First-principles data

crystal & space group & method & remark & formation energy per atom [eV/atom] \\
\hline
tetragonal Mo$_4$PdSi$_5$ & P4/mmm, no. 123 & HSE06 & - & -0.14 \\
tetragonal NaIn$_3$As$_2$Te$_2$ & P$\bar{4}$m2, no. 115 & r²SCAN & - & -0.55 \\
orthorhombic TiGeO$_4$ & C222$_1$, no. 20 & r²SCAN & doubtful: it includes the strain energy of another functional's geometry & -2.43 \\
monoclinic SbNTe & P2$_1$/c, no. 14 & HSE06+D3(BJ) & - & 0.09 \\
tetragonal AuCu$_5$Al$_2$ & I4/mmm, no. 139 & r²SCAN & - & -0.18 \\
rhombohedral ScWN$_3$ & R3c, no. 161 & r²SCAN & - & -1.11 \\
tetragonal Pt$_2$FePd$_5$ & I4/mmm, no. 139 & PET-OMat-S (machine-learned potential) & - & -0.08 \\
TiNi6Cd & P4/mmm & N12 & - & -0.21 \\